Calculated properties

| compound | symmetry | theory | result |
|---|---|---|---|
| ZrNb2Al | P4/mmm | DFT (r2SCAN) | electrons per atom (filled shells, Zr 4d) 3.1; band centre from the Fermi level (filled shells, Zr 4d) -1.80 eV; electrons per atom (filled shells, Nb 4d) 4.3; band centre from the Fermi level (filled shells, Nb 4d) -1.69 eV; electrons per atom (filled shells, Al 3p) 2.3; band centre from the Fermi level (filled shells, Al 3p) -2.31 eV |
| PdAu | Pm-3m | DFT (r2SCAN) | electrons per atom (filled shells, Pd 4d) 9.4; band centre from the Fermi level (filled shells, Pd 4d) -1.96 eV; electrons per atom (filled shells, Au 5d) 9.7; band centre from the Fermi level (filled shells, Au 5d) -3.67 eV |
| TaMnFeGa | F-43m | DFT (r2SCAN) | electrons per atom (filled shells, Ga 4s) 1.2; band centre from the Fermi level (filled shells, Ga 4s) -7.81 eV; electrons per atom (filled shells, Ga 4p) 2.8; band centre from the Fermi level (filled shells, Ga 4p) -3.62 eV |
| RbMn(CO3)2 | P-1 | r2SCAN+U | electrons per atom (filled shells, O 2p) 4.8; band centre from the valence band top (filled shells, O 2p) -3.66 eV |